Calculated properties

formula  space group  system  functional  remark  result
Cs4P2S5  Cm, #8  keeping the Cs4V2S5 lattice  PBEsol  -  avg. NN distance r_NN 2.625 Å; mean bond length between the P site and its 3 nearest neighbours 2.142 Å
CsAu3O2  P-3m1, #164  -  vdW-DF-cx  doubtful: it relaxed to a cell whose proportions differ from the given one's by over 8%  CBM effective mass 0.67 m_0